Simulation summary

Task: estimate the rev-vdW-DF2//r2SCAN+rVV10 result for the reaction Al* + NH3(g) → Al(NH3)* at a top Al atom (originally bonded to 3 F and 3 O) on fluorinated α-Al<sub>2</sub>O<sub>3</sub> (0001) surface with an F coverage of 10.2 nm⁻² (in a rebuilt form of the surface, 1.37 nm² cell) (remark: not checked against measurements; a state may be metastable; the starting site has a lower form; the surface has many rebuilt forms, and lower ones may exist).
Answer: ligand uptake energy (negative = exothermic) -2.11 eV

Q: What does ωB97M-V//r2SCAN+rVV10 give for the reaction Hf(OCH3)* + F* + Si(CH3)3(OCH3)(g) → Hf(OCH3)2* + SiF(CH3)3(g) at a top Hf atom (originally bonded to 6 F) on HfF<sub>4</sub> in the amorphous phase (1.39 nm² cell) (remark: not checked against measurements; one site of one small amorphous model)?
A: The ligand uptake energy (negative = exothermic) is -0.47 eV.

Q: What does r2SCAN+rVV10 give for the reaction Ga(HCOO)* + F* + HCOOH(g) → Ga(HCOO)2* + HF(g) at a top Ga atom (originally bonded to 3 F and 2 O) on fluorinated β-Ga<sub>2</sub>O<sub>3</sub>(010) with 11.6 F/nm² (1.37 nm² cell) (remark: not checked against measurements; the surface is metastable, as it has a lower form)?
A: The ligand uptake energy (negative = exothermic) is -0.50 eV.

Task: estimate the RPBE//r2SCAN+rVV10 result for the reaction Al* + F* + Zn(C2H5)2(g) → Al(C2H5)* + ZnF(C2H5)(g) at the added Al atom (originally bonded to 5 F) on α-AlF<sub>3</sub>(01-12) with one extra AlF<sub>3</sub> formula unit (1.92 nm² cell) (remark: not checked against measurements).
Answer: ligand uptake energy (negative = exothermic) 0.56 eV

Q: What does rev-vdW-DF2//r2SCAN+rVV10 give for the reaction Hf* + F* + Hacac(g) → Hf(acac)* + HF(g) at a top Hf atom (originally bonded to already come out onto the surface, 6.3 Å from its site, and has 6 F) on fluorinated monoclinic HfO2(-111), with 18.3 F per nm² (in a rebuilt form of the surface, 1.31 nm² cell) (remark: not checked against measurements; the surface has many rebuilt forms, and lower ones may exist; the surface is metastable, as it has a lower form)?
A: The ligand uptake energy (negative = exothermic) is -0.75 eV.

Task: estimate the rev-vdW-DF2//r2SCAN+rVV10 result for the reaction Zr* + F* + Ga(NMe2)3(g) → Zr(NMe2)* + GaF(NMe2)2(g) at a top Zr atom (originally bonded to already come out onto the surface, 6.4 Å from its site, and has 6 F) on ZrO<sub>2</sub>(-111) (monoclinic, fluorinated surface, 18.0 F/nm²) (in a rebuilt form of the surface, 1.33 nm² cell) (remark: not checked against measurements; includes a rearrangement of the surface; the surface has many rebuilt forms, and lower ones may exist; the surface is metastable, as it has a lower form).
Answer: ligand uptake energy (negative = exothermic) 0.13 eV

Task: estimate the ωB97M-V//r2SCAN+rVV10 result for the reaction Zr(Me2amd)* + H(Me2amd)(g) → Zr(Me2amd)2* + H* (on O) (Me2amd = N,N'-dimethylacetamidinate) at a top Zr atom (originally bonded to 6 O) on bare monoclinic ZrO2(-111) (1.33 nm² cell) (remark: not checked against measurements; a state may be metastable).
Answer: ligand uptake energy (negative = exothermic) -1.04 eV

Q: What does rev-vdW-DF2//r2SCAN+rVV10 give for the reaction Sn* + F* + SiH4(g) → SnH* + SiH3F(g) at a top Sn atom (originally bonded to 6 F) on SnF<sub>4</sub> (001) (1.65 nm² cell) (remark: not checked against measurements; a state may be metastable)?
A: The ligand uptake energy (negative = exothermic) is -1.02 eV.

Q: What does r2SCAN+rVV10 give for the reaction Sn* + Hhfac(g) → Sn(hfac)* + H* (on O) at a top Sn atom (originally bonded to 5 O) on pristine rutile SnO<sub>2</sub>(110) (1.29 nm² cell) (remark: not checked against measurements; sensitive to the slab's thickness)?
A: The ligand uptake energy (negative = exothermic) is -3.24 eV.

Task: estimate the ωB97M-V//r2SCAN+rVV10 result for the reaction Cd(hfac)* + F* + Hhfac(g) → Cd(hfac)2* + HF(g) at a top Cd atom (originally bonded to 7 F) on CdF<sub>2</sub> (111) (1.50 nm² cell) (remark: not checked against measurements).
Answer: ligand uptake energy (negative = exothermic) -0.38 eV

Task: estimate the RPBE//r2SCAN+rVV10 result for the reaction Zr* + F* + Htfac(g) → Zr(tfac)* + HF(g) (tfac = trifluoroacetylacetonate) at a top Zr atom (originally bonded to 6 F) on (100)-oriented β-ZrF<sub>4</sub> surface (1.54 nm² cell) (remark: not checked against measurements).
Answer: ligand uptake energy (negative = exothermic) 0.28 eV

Q: What does HSE06-D3(BJ)//r2SCAN+rVV10 give for the reaction La(NH3)* + NH3(g) → La(NH3)2* at a top La atom (originally bonded to 9 F) on LaF<sub>3</sub> (0001) (1.33 nm² cell) (remark: not checked against measurements; a state may be metastable)?
A: The ligand uptake energy (negative = exothermic) is -0.11 eV.

Task: estimate the ωB97M-V//r2SCAN+rVV10 result for the reaction Li* + F* + SiH4(g) → LiH* + SiH3F(g) at a top Li atom (originally bonded to 5 F) on LiF (100) (1.18 nm² cell) (remark: not checked against measurements).
Answer: ligand uptake energy (negative = exothermic) 1.42 eV

Q: What does rev-vdW-DF2//r2SCAN+rVV10 give for the reaction IrCl2* + CO(g) → IrCl2(CO)* at the added Ir atom (originally bonded to 3 Ir) on Ir(111) with an adatom (1.59 nm² cell) (remark: not checked against measurements; a state may be metastable)?
A: The ligand uptake energy (negative = exothermic) is -2.17 eV.

Q: What does ωB97M-V//r2SCAN+rVV10 give for the reaction Ti* + Hacac(g) → Ti(acac)* + H* (on O) at a top Ti atom (originally bonded to 5 O) on bare anatase TiO<sub>2</sub>(101) surface (1.55 nm² cell) (remark: not checked against measurements)?
A: The ligand uptake energy (negative = exothermic) is -1.55 eV.

Q: What does r2SCAN+rVV10 give for the reaction Zn(C2H5)* + F* + C2H6(g) → Zn(C2H5)2* + HF(g) at a top Zn atom (originally bonded to 4 F and 1 O) on fluorinated wz-ZnO(10-10), 11.9 F nm⁻² (1.34 nm² cell) (remark: not checked against measurements; a state may be metastable; the surface is metastable, as it has a lower form)?
A: The ligand uptake energy (negative = exothermic) is 1.78 eV.